Computed values

| compound | method | remark | result |
|---|---|---|---|
| amorphous silicon yttrium aluminum oxynitride (Si$_{0.65}$Y$_{0.27}$Al$_{0.08}$O$_{1.327}$N$_{0.332}$) | r2SCAN+rVV10 | a learned potential made the glass; this method failed its lab check; its conductivities tend to be low | Allen–Feldman κ at 100 K 0.416 W m⁻¹ K⁻¹; Allen–Feldman κ at 150 K 0.583 W m⁻¹ K⁻¹; Allen–Feldman κ at 200 K 0.702 W m⁻¹ K⁻¹; Allen–Feldman κ at 250 K 0.789 W m⁻¹ K⁻¹; Allen–Feldman κ at 400 K 0.940 W m⁻¹ K⁻¹; Allen–Feldman κ at 500 K 0.994 W m⁻¹ K⁻¹ |
| amorphous Al$_{0.75}$B$_{0.15}$Si$_{0.1}$O$_{1.55}$ | r2SCAN+rVV10 | a learned potential made the glass | density ρ 2.868 g/cc; tensile modulus 124.266 GPa; average cation CN 4.258; average bond distance 1.745 angstrom; energy of formation -3.072 eV atom⁻¹ |